Computed values

Within PBEsol, CaSr2F6 [Immm] (external pressure of 15 GPa) is found to have an electron effective mass of 0.53 m_0.

Within PBEsol, ordered Mg0.6Zn0.4O [C2/m] (uniaxial strain ∥ [001]: +3%) is found to have an electron effective mass of 0.28 m_0.

Within PBEsol, SnTiPb2O6 [P4mm] is found to have an electron effective mass of 0.77 m_0.

Within PBEsol, SnSi2O6 [C2] ((001) in-plane biaxial strain of -2.4%, no out-of-plane cell relaxation) is found to have an electron effective mass of 0.54 m_0.

Within PBE, MnTiCa2O6 [Fm-3m] (remark: not the ground state) is found to have an electron effective mass of 0.52 m_0.

Within WC, Sn2LaKO6 [P4/mmm] is found to have an electron effective mass of 0.17 m_0.

Within GLLB-SC, HgPbSe2 [P3m1] is found to have an electron effective mass of 0.17 m_0.

GeHf2O6 [C222] was studied in PBEsol, where its electron effective mass equals 0.64 m_0.

Within PBEsol, Bi2AuAgK4 [C2/m] ((100) in-plane biaxial strain of +1%, no out-of-plane cell relaxation) is found to have an electron effective mass of 0.21 m_0.

Zn2SSe [P3m1] (-1.5% uniaxial strain along [11-20]) was studied in r²SCAN, where its electron effective mass equals 0.17 m_0.

Within r²SCAN, Y2LuLaO6 [Pm] (uniaxial strain ∥ [010]: -2%) (remark: doubtful) is found to have an electron effective mass of 1.03 m_0.

AlInPAs [Pmm2] was studied in PBEsol+D3(BJ), where its electron effective mass equals 0.30 m_0.

Within PBE, tetragonal zirconium oxide (+1.5% shear deformation between [001] and [100]) is found to have an electron effective mass of 0.82 m_0.

AlInZnO4 [Imma] (uniaxial strain ∥ [010]: -3%) was studied in PBEsol+D3(BJ), where its electron effective mass equals 0.25 m_0.

SnMg2SiN4 [I-4] was studied in PBE, where its electron effective mass equals 0.25 m_0.

Within PBE+D4, lithium hexafluorophosphate [R-3] (biaxially strained by +3% in the (0001) plane) is found to have an electron effective mass of 0.86 m_0.

Within PBE, Al2GaN3 [Cm] (biaxially strained by +3.6% in the (001) plane) is found to have an electron effective mass of 0.24 m_0.

Ti2LuCsO6 [Amm2] was studied in PBE, where its electron effective mass equals 1.37 m_0.

Within PBE, MoK3Br6 [Fm-3m] (remark: doubtful) is found to have an electron effective mass of 1.79 m_0.

Within LDA, InSc4Y2N7 [Cm] is found to have an electron effective mass of 0.32 m_0.

Within rev-vdW-DF2, ordered MoS0.5Te1.5 [P3m1] (remark: doubtful: the gap is so narrow that the bands may be inverted) is found to have an electron effective mass of 0.83 m_0.

Within LDA, ordered Ge0.25Si0.75O2 [C2/m] (biaxially strained by +1.5% in the (100) plane) is found to have an electron effective mass of 0.47 m_0.

Within rSCAN, NbOCl3 [P42/mnm] (at 4.5 GPa) is found to have an electron effective mass of 0.97 m_0.

Within PBE, Al5BN6 [P3m1] is found to have an electron effective mass of 0.35 m_0.

Within mBJ, SbPbBiO6 [P312] is found to have an electron effective mass of 0.56 m_0.

Within PBEsol, ZrHfSiO6 [P3m1] is found to have an electron effective mass of 1.44 m_0.

Within GLLB-SC, defect stannite zinc indium selenide is found to have an electron effective mass of 0.14 m_0.

ZnCa2P2 [I4/mmm] was studied in PBEsol (remark: doubtful: the gap is so narrow that the bands may be inverted), where its electron effective mass equals 0.46 m_0.

yttrium indium oxide [R32] was studied in WC, where its electron effective mass equals 0.32 m_0.

hexagonal lanthanum(III) oxide ((0001) in-plane biaxial strain of +1.6%, no out-of-plane cell relaxation) was studied in PBEsol, where its electron effective mass equals 1.25 m_0.

VTaLi2O6 [R3] (uniaxial strain ∥ [0001]: +2%) was studied in PBE (remark: doubtful), where its electron effective mass equals 2.70 m_0.

Cs2NaYF6 [Fm-3m] was studied in rev-vdW-DF2, where its electron effective mass equals 0.44 m_0.